Simulation summary

Compound  Space group  Method  Result
Fe3Si  Pm-3n  DFT-r2SCAN  mean Bader charge (Fe) 0.14 e; mean Bader charge (Si) -0.42 e
Ag2NaSbS4  I-42m, No. 121  r2SCAN+rVV10  mean Bader charge (Na) 0.87 e; mean Bader charge (Ag) 0.43 e; mean Bader charge (Sb) 1.65 e; mean Bader charge (S) -0.84 e